amorphous TiO2 with 4.1 OH per nm², reaction [C4H10O3P]* + Ru(tmm)(CO)3 → [C4H10O3P]Ru(tmm)(CO)2* + CO (Ru(tmm)(CO)3 = tricarbonyl(trimethylenemethane)ruthenium) at a full inhibitor layer of butylphosphonic acid (bound by BuPO3H2 + OH* → PC4H10O3* + H2O; 3.4 per nm²), less one molecule per cell,, 1.46 nm² cell | optB88-vdW//r2SCAN+rVV10 (remark: not checked against measurements; a lower path may exist; a spectator ligand has slipped on or left its metal; from a constrained structure, not a true saddle; one patch of a glass that a learned potential made; the constraint may raise the top; the reference layer relaxed to a lower form; the true top may be higher) | transition-state energy relative to the separated reactants: 1.10 eV | surface reaction barrier starting from the adsorbed state: 1.80 eV
Si(100)-(2×1), with one H on each dimer atom, after adsorbing 1.7 HCl per nm², reaction HCl(g) → HCl(surface, split or whole), 1.18 nm² cell | RPBE//r2SCAN+rVV10 (remark: r2SCAN+rVV10 missed its lab check on metals; a rebuilt layer, which a real surface needn't reach) | mean differential reaction energy over the range from zero to this coverage: -0.53 eV | ΔE$_r$ averaged over the coverage interval starting at 0.8 nm⁻² and ending at this coverage: -0.50 eV
gas-phase reaction HfCpCl3 + Si(OCH3)(OSiH3)3 → Hf(OSi(OSiH3)3)CpCl2 + CH3Cl, second reactant: a molecular model of a methoxy group; surface modeled: silica | transition-state theory with Eckart tunneling on r2SCAN-D4//ωB97X-D3(BJ) (remark: not checked against measurements) | log10 k at 100 °C (high-pressure limit, k in cm³ molecule⁻¹ s⁻¹): -42.4 | log10 k at 200 °C (high-pressure limit, k in cm³ molecule⁻¹ s⁻¹): -37.2 | log10 k at 300 °C (high-pressure limit, k in cm³ molecule⁻¹ s⁻¹): -33.8 | log10 k at 400 °C (high-pressure limit, k in cm³ molecule⁻¹ s⁻¹): -31.3
reaction Si(CH3)(N(C(CH3)(NCH3))(CH3))* → Me-amd* + SiCH3* on Cu(111), Me-amd: N,N'-dimethylacetamidinate | harmonic transition-state theory on r2SCAN+rVV10//rev-vdW-DF2 (remark: the same calculation in rev-vdW-DF2 missed its lab check on barriers) | lg(k$_{fwd}$/s⁻¹) at 200 °C: 8.2 | lg(k$_{fwd}$/s⁻¹) at 300 °C: 8.9 | lg(k$_{fwd}$/s⁻¹) at 400 °C: 9.4 | log10 of the site-normalized backward rate constant in s⁻¹ at unit coverages, 300 °C: 9.4
gas-phase ion-pair formation e⁻ + Hf(MeCp)(NMe2)2 → Hf(MeCp)(NMe2)⁺ (rearranged) + NMe2⁻ + e⁻ | PBE0-D3(BJ)//ωB97X-D3(BJ) (remark: not checked against measurements) | 0 K thermochemical threshold energy: 8.75 eV
adsorbed IrO$_2$ on Ir(111) | detailed balance with unit sticking on optB88-vdW//rev-vdW-DF2 (remark: the same calculation in rev-vdW-DF2 missed its lab check on binding energies) | log10 k$_{des}$(200 °C) in s⁻¹: -25.2 | log10 k$_{des}$(300 °C) in s⁻¹: -17.8 | log10 k$_{des}$(400 °C) in s⁻¹: -12.6
hydroxylated ($\bar{1}$11) surface of monoclinic ZrO$_2$, with 4.5 bridging OH groups per nm², reaction O-H* + Ru(tmm)(CO)3 → O-Ru(CO)3(tmm·H)* (Ru(tmm)(CO)3 = tricarbonyl(trimethylenemethane)ruthenium) at a full inhibitor layer of 3-hexyne (bound by hexyne + H* → C6H11*; 3.0 per nm²), less one molecule per cell,, supercell area 1.33 nm², p$_{gas}$ = 10 Pa | transition-state theory on optB88-vdW//r2SCAN+rVV10 (remark: not checked against measurements; the reference layer relaxed to a lower form; with estimated vibrations) | k$_B$ T² d ln k/dT for the reaction from the adsorbed state at 250 °C: 1.35 eV | log10 of the surface reaction rate constant relative to the adsorbed state, k in s⁻¹, T = 250 °C: 0.1 | log10 of the reverse rate constant in s⁻¹ at 250 °C: 2.1 | log10(r$_{fwd}$ / s⁻¹) per site at 250 °C, reverse reaction neglected: -7.2
Ni(tmeda)Cl$_2$/purge/SiH$_3$Cl/purge thermal ALD process for NiSi$_2$ on NiSi$_2$(111) (Si termination), doses: 10 Pa for 2 s then 100 Pa for 10 s, with 5 s purges, tmeda: tetramethylethylenediamine | a mean-field microkinetic model on r2SCAN+rVV10//rev-vdW-DF2 (worse than guessing on published processes) (remark: this model missed its lab check; growth from the precursor alone may be false; the model has no sink for the precursor's carbon, so any that stays limits growth; some by-products' volatility is assumed; the precursor may be bound too weakly, as this method favours another spin; saturation is unsure, as dense layers rebuild the surface; no growth of NiSi2; that may be false, as this functional puts deposition too far uphill) | net growth per cycle (GPC) of Ni at 100 °C: 0.00 atoms/nm² | net growth per cycle (GPC) of Si at 100 °C: 0.00 atoms/nm²
aqueous cleavage of the Si-O bond of Si(OH)2-O in the ring Si(OH)2O(SiH2O)4 (a cluster model of SiO2) by HF with H3O⁺, with 3 extra water molecules treated explicitly, 1 mol L⁻¹ preassembled etchant, via an associative pathway | ωB97M-V/SMD//B3LYP-D4 (remark: this method missed its lab check) | Gibbs energy ΔG at 25 °C of the third intermediate (an adduct) referenced to infinitely separated reactants: 33.2 kJ mol⁻¹ | ΔG‡ of TS4 (Si–O bond scission) measured from the separated reactants at 25 °C: 46.2 kJ mol⁻¹ | Gibbs energy ΔG of the post-reactive complex relative to the reactants at infinite separation (25 °C): 9.6 kJ mol⁻¹
As-site-doped InAs (F-43m) with 6.6×10²⁰ Se atoms per cm³ (3.7% of that sublattice), periodic doping, neutral charge state, lattice vectors held at pristine r2SCAN+rVV10 values, SOC off | HSE06 on r2SCAN geometries (remark: not checked against measurements) | electron–dopant coupling strength (RMS matrix element × cell volume, Δk = 0.60 Å⁻¹, 1.21 eV from the CB edge): 88 eV Å³
Al$_3$Ti (space group I4/mmm), unsupported (101) film with a thickness of 0.44 nm, made, D022 structure, 5 atomic layers, both faces Al-terminated and cut 0.87 Å above the next Al layer | r2SCAN (remark: magnetic here, unlike the bulk, perhaps spuriously) | relaxed interlayer distance between layers 1 and 2 from the top: 0.652 angstrom | relaxed interlayer distance between layers 2 and 3 from the top: 0.948 angstrom | relaxed interlayer distance between layers 3 and 4 from the top: 0.948 angstrom
In in place of one Ru atom in the top plane of the stepped Ru(10-15) surface | BEEF-vdW on rescaled rev-vdW-DF2 geometries (remark: the same calculation in rev-vdW-DF2 missed its lab check on pure metals) | substitution energy of In for Ru (In referenced to gas-phase InH$_3$ minus 3/2 H$_2$, Ru to solid Ru): -3.70 eV | energy of the impurity at this site relative to the same kind of site 3.9 Å deep (negative means more stable here): -2.60 eV